{"compound": "fluorinated bixbyite Y2O3(111), with 3.1 bridging F per nm²", "system": "surface Y atom (bonded to 5 O and F; 1.2 Å below the surface's top heavy atom; one of 7 alike)", "method": "r2SCAN ΔSCF on r2SCAN+rVV10 geometries", "remark": "its lab check passed, but had no case like this; less sure for a transition metal in a compound", "Y 3d5/2 CLS relative to the substrate component [eV]": 0.46, "Y 3d5/2 XPS shift due to initial-state effects, measured from the substrate's own peak [eV]": 0.36, "core-hole screening contribution to the Y 3d5/2 BE shift relative to the substrate signal [eV]": 0.10}